Calculated properties

When H atom transfer from adsorbed CH3CCHC to the Al-terminated Ni2Al3(10-11) surface, leaving CH2CCHC* is calculated with RPBE//rev-vdW-DF2, the energy barrier for the surface reaction from the adsorbed initial state is 1.27 eV. When Ta on Hf's site in HfZrO4 (Pc) (net spin 2 μB at charge -1 and 1 μB at charge -2) is calculated with DD-r2SCAN (remark: one charge is never the lowest (negative U); from an extrapolated curve; such values missed their lab check), the Franck–Condon relaxation energy in charge state -2 after a vertical transition from charge state -1 is 1.57 eV and the Huang–Rhys factor in charge state -2, starting from the geometry of charge state -1 is 60. We ran harmonic transition-state theory on optB88-vdW//rev-vdW-DF2 on the reaction Rh(PF3)2* → Rh(PF3)* + PF3* on Si-terminated MnP-type RhSi(011) (b < a < c) with 12.6 Si per nm² preadsorbed (1.58 nm² cell) (remark: the same calculation in rev-vdW-DF2 missed its lab check on clean surfaces' barriers; the barrier may be too high, as the path starts above the reactants' lowest state; the search may have missed a lower arrangement of the layer) and found that its decadic logarithm of the forward rate coefficient in s⁻¹ at 200 °C is 6.2, its decadic logarithm of the forward rate coefficient in s⁻¹ at 300 °C is 7.4, its decadic logarithm of the forward rate coefficient in s⁻¹ at 400 °C is 8.2 and its log10(k_rev/s⁻¹) at 300 °C, per site at unit coverages is 7.1. When Mg on the Si site paired with S on the C site (Mg(Si)–S(C)) in 4H-SiC (4H polytype, charge +1, spin 1/2, on the quasi-cubic site of C and the quasi-cubic site of Si, about C1 symmetry, nucleus: Si with 4 C at 1.85 to 1.89 Å, 1.85 Å from the atom with the most spin) is calculated with DD-PBE0 on HSE06 geometries, the atomic spin population (Voronoi partitioning) is 0.005 electrons. When CO2 adsorbed on Ru(10-15) precovered with 14.8 O per nm² (1.35 nm² cell) is calculated with rev-vdW-DF2 (remark: this method missed its lab check on clean surfaces; the search may have missed a lower arrangement of the layer; it binds differently on the clean surface), the change in E_ads with respect to the pristine surface (positive = less strongly bound) is 0.96 eV. When Ir on the Al site (Ir(Al)) in corundum (Al2O3) (charge +1, spin 1/2, about C3 symmetry, nucleus: O with 3 Al at 1.88 to 2.07 Å and 1 Ir at 1.99 Å, 1.99 Å from the atom with the most spin, mean of 3 alike) is calculated with PBEsol on HSE06 geometries, the isotropic hyperfine interaction with the oxygen-17 nucleus is -1.96 MHz, the uniaxial hyperfine constant b of the oxygen-17 nucleus (A∥ = a + 2b) is -6.06 MHz, the nuclear quadrupole coupling constant of ¹⁷O is -4.01 MHz and the atomic spin population (Voronoi partitioning) is 0.036 electrons. When inward diffusion of O at hexagonal MoSi2(10-11) terminated by Si (1.4 O atoms/nm², from its most stable site up to 2.15 Å deep to that 2.15 to 4.3 Å deep) is calculated with r2SCAN+rVV10 on rescaled rev-vdW-DF2 geometries (remark: not checked against measurements; a host atom moved far off its site; not the effective barrier, as the route passes a lower minimum that would trap the atom), the energy of the saddle point relative to the starting site, without zero-point energy is 1.35 eV. We ran r2SCAN on r2SCAN+rVV10 geometries on the reaction Si-CH3 + CH3OH → Si-OCH3 + CH4 of one molecule with one Si-CH3 bond in organosilicate glass (SiCOH) with one methyl group to three Si (modelled as Si30C10O55H30) (at one 1.83 Å bond picked as typical, with the attacked Si bonded to O at 1.61, O at 1.63, O at 1.65 and C at 1.83 Å, and the leaving C to 3 H and 1 Si at angles of 110°, 111° and 112° to the bond) (remark: not checked against measurements; the glass is a bond-switching model) and found that its energy of the pre-reaction complex relative to the gas-phase molecule and the bare glass is -0.21 eV. We ran DFT-HSE06 on Fe on the Ti site (Fe(Ti)) in anatase TiO2 (net spin 5 μB at charge -1 and 4 μB at charge -2) (remark: the host also self-traps holes; such values missed their lab check) and found that its full width at half maximum of the emission band at 0 K for hole capture at charge -2 is 0.57 eV. We ran harmonic transition-state theory on rev-vdW-DF2 on OC(O)CC(O)O(a) → CC(O)O(a) + CO2(a) on the iridium (100) surface (remark: this method missed its lab check on barriers) and found that its decadic logarithm of the forward rate coefficient in s⁻¹ at 200 °C is 1.3, its decadic logarithm of the forward rate coefficient in s⁻¹ at 300 °C is 3.5, its decadic logarithm of the forward rate coefficient in s⁻¹ at 400 °C is 5.0 and its log10(k_rev/s⁻¹) at 300 °C, per site at unit coverages is 5.5. We ran PBE0-D3(BJ)/SMD//B3LYP-D4 on aqueous HF/H3PO4 etching of the Si–O bond of Si(OH)3-OB(OH)2 (borosilicate glass cluster model) (3 further explicit waters, etchant at 1 mol/L, its parts already together, an alternative to the lowest path found, associative path) (remark: this method missed its lab check) and found that its Gibbs energy of activation at 25 °C taken as the largest increase from the reactants or any preceding minimum is 62.4 kJ mol⁻¹. We ran DD-r2SCAN on Ga on the Si site paired with Mg on the Si site (Ga(Si)–Mg(Si)) in α-quartz SiO2 (in its lowest form at each charge) (remark: the supercell may bias an open shell's anisotropy; not checked against measurements) and found that its formation energy sensitivity to equibiaxial tensile strain in the (001) plane for the defect with charge 0, ∂E_form/∂ε is -53 meV/%, its lowest slope of formation energy vs. tensile strain among defect orientations, uniaxial stress along [100], charge 0 is -45 meV/% and its highest slope of formation energy vs. tensile strain among defect orientations, uniaxial stress along [100], charge 0 is 8 meV/%. When a Ga atom (bonded to 5 O; 3.46 Å from the defect) at an O vacancy (charge 0; the missing O was bonded to 3 Ga; nearest metals Ga at 1.5 Å, Ga at 1.6 Å, Ga at 2.6 Å, Ga at 3.5 Å and Zn at 3.5 Å) in a-InGaZnO (In:Ga:Zn = 1:4:1) is calculated with DFT-r2SCAN (remark: not checked against measurements; a learned potential made the glass; with the core hole its sign may differ), the initial-state ΔBE(Ga 1s) vs. the Ga mean in the defect-free film is -0.28 eV and the initial-state contribution to the Ga 1s binding energy shift, referenced to the same atom with no defect present is 0.16 eV. We ran DFT (LDA) on (La, Al) co-substituted perovskite BaTiO3 (1 La on Ba sites and 1 Al on Ti sites per 8 formula units) (one quasi-random cell, stress-free, space group R3m, pseudocubic axes a ≤ b ≤ c, single domain at 0 K and fixed strain) (remark: the same calculation in r2SCAN+rVV10 missed its lab check; seems to include a switch that may be irreversible; the cell is polar, so this may be a frozen ferroelectric's response) and found that its secant permittivity along c between ±1 MV/cm is 186, its induced polarization at 1 MV/cm in the stiffer direction along the c axis is 8.86 μC cm⁻², its stored energy density U for a 1 MV/cm field in the less polarizable sense of the c axis is 3.67 J/cm³, its induced polarization P_ind at E = 1 MV/cm (along c, softer polarity) is 23.94 μC cm⁻² and its energy stored per unit volume at 1 MV/cm with the field along c in the more easily polarised sense is 5.45 J/cm³. When the 12 O atoms (those within 4 Å of the defect) at an O vacancy (charge 0; the missing O was bonded to 4 In; nearest metals In at 1.8 Å, In at 2.0 Å, In at 2.4 Å, In at 2.7 Å and In at 3.6 Å) in a-InGaZnO (In:Ga:Zn = 4:1:1) is calculated with DFT-r2SCAN (remark: not checked against measurements; a learned potential made the glass; it may ionize in a larger cell), the mean initial-state ΔEB(O 1s) relative to the same atoms with no defect is 0.05 eV. When Al on Ge's site next to N on O's site in rutile GeO2 (P42/mnm) (charge +1, spin 1/2, about C1 symmetry, nucleus: Ge with 6 O at 1.82 to 2.03 Å, 2.78 Å from the atom with the most spin) is calculated with DD-PBE0 on HSE06 geometries (remark: this charge is never the stable one; the isotropic part lacks core polarization), the isotropic ⁷³Ge hyperfine constant is -7.31 MHz and the ⁷³Ge anisotropic hf coupling A_aniso (A∥ = A_iso + 2A_aniso) is -0.87 MHz. We ran DFT-HSE06 on Nb on Al's site in alpha-AlF3 (R-3c) (with the pure elements as reservoirs) (remark: a hybrid suits this metal reservoir poorly; not checked against measurements) and found that its E_form (EF at midgap) is 3.50 eV, its most stable charge state with the Fermi level at midgap is 1 e, its formation energy at the VBM for charge state +2 is -5.52 eV, its formation energy at the VBM for charge state +1 is -1.77 eV, its formation energy at the VBM for charge state 0 is 4.18 eV and its formation energy at the VBM for charge state -1 is 12.92 eV. When the substitutionally Au-doped Σ5 (310)[001] symmetric tilt GB in fcc Cu (one Au atom per 0.20 nm² of boundary, pulled along its normal at 0 K with the lateral lattice held, 40-site bicrystal 3.6 Å across at its narrowest with boundaries 12 Å apart, strain counted from the clean bicrystal's length, tension positive) is calculated with RPBE, the tensile stress at 0% strain is -0.8 GPa, the tensile stress at 3% strain is 3.2 GPa, the tensile stress at 6% strain is 6.5 GPa, the tensile stress at 9% strain is 9.0 GPa, the tensile stress at 12% strain is 11.2 GPa and the tensile stress at 15% strain is 12.2 GPa. When the aqueous conversion of [Cu(C6H4O2)2]³⁻ (roughly seesaw, singlet, ligand bound by 4 phenolic O) to [Cu(C6H4O2)2]³⁻ (T-shaped, singlet, ligand bound by 3 phenolic O) (ligand, in any protonation state: catecholate) is calculated with r2SCAN-D4/SMD//B3LYP-D4 with no outer waters (remark: not checked against measurements), the ΔG⦵ at 25 °C is 0.0 kJ mol⁻¹. We ran DFT-HSE06 on interstitial O in non-crystalline In-Zn oxide of metal ratio In:Zn = 2:1 (Fermi level at the conduction band minimum, against ½O2) (remark: a learned potential made the glass; not checked against measurements, and a related check on crystals missed) and found that its site-to-site standard deviation of the formation energy in charge state -2 is 0.28 eV. When ZrO2 with the monoclinic P21/c structure, Al acceptors on 12.5% of the cation sublattice, O-site vacancies (3.12%) providing charge compensation (clamped to the polar phase's (001) plane at +2% biaxial strain, in its own lowest orientation, one quasi-random Zr28Al4O62 cell) is calculated with r2SCAN+rVV10, the Q_Bader(Al), mean is 2.59 e, the Q_Bader(Zr), mean is 2.67 e and the Q_Bader(O), mean is -1.37 e. When an O atom (bonded to 1 In, 1 Ga and 2 Zn; to 1 Ga and 2 Zn without the defect; 3.52 Å from the defect) at interstitial H (charge -1; as H on metal; nearest metals In at 1.9 Å, In at 2.1 Å, Zn at 2.7 Å, Zn at 2.9 Å and In at 3.1 Å) in a-InGaZnO (In:Ga:Zn = 5:1:6) is calculated with DFT-r2SCAN (remark: not checked against measurements; a learned potential made the glass; usually not the lowest form at this charge; without the cell's charged background, about 0.2 eV higher per unit of positive charge; with the core hole its sign may differ), the initial-state ΔBE(O 1s) vs. the O mean in the defect-free film is 0.05 eV and the initial-state contribution to the O 1s binding energy shift, referenced to the same atom with no defect present is 0.19 eV. When a Ge dangling bond (backed by three Si) near the interface of SiO2 on relaxed Si0.75Ge0.25(001) (0.5 Å into the Si0.75Ge0.25 from interface 2, total charge 0, reaction: Ge• + H2O → Ge-OH + H) is calculated with DFT-r2SCAN (remark: one path at one site in one model; the released atom ends up bonded, not free; not checked against measurements), the ΔETS vs. DB⁰ + H2O(g) is 0.89 eV and the EFS relative to neutral DB + H2O(g) is 0.22 eV. We ran HSE06 on r2SCAN+rVV10 geometries on a substrate-free ZrO2 film 8 cation layers thick, cut parallel to the (112) plane of the tetragonal P42/nmc crystal (indexed on a 3.6 × 3.6 × 5.2 Å cell, bare) (remark: this method missed its lab check; it may have no barrier to the lower form; only metastable; the k-mesh can miss a band edge) and found that its depth of the bulk valence band maximum below the average of the two surface vacuum levels is 7.79 eV.